First-principles data

[r2SCAN molecular dynamics] WS2, knocked-on sulfur atom, 2H polytype, 3-fold W-coordinated, 150-atom supercell at 0 K, r2SCAN+rVV10 lattice constants, recoil along [-1 0.04 0.96 0.42], 4° from the nearest bond direction, impact parameter 0.2 Å to the W atom 2.4 Å ahead, single trajectory at a 17.2 eV recoil: number of vacant S sites left = 1, number of vacant W sites left = 0.00, number of atoms left out of place (interstitial, shifted or on another element's site) = 1, number of atoms that took a like atom's site = 0.00, final distance of the struck atom from its site = 5.2 Å